Formula & Symmetry & Case & Theory & Lattice contribution to the thermal conductivity [W/(m·K)] & Lattice thermal conductivity κ_pure of isotopically pure material [W/(m·K)] & Lattice thermal conductivity of a polycrystal with 100 nm grains [W/(m·K)] & Lattice thermal diffusivity [mm²/s] & Isochoric heat capacity per unit volume [MJ/(m³ K)] & Heat-capacity-weighted anharmonic linewidth (% of frequency) \\
\hline
MgP2 & Cmce & temp. 600 K & r2SCAN & 1.8 & 1.8 & 1.6 & 0.86 & 2.13 & 5.4 \\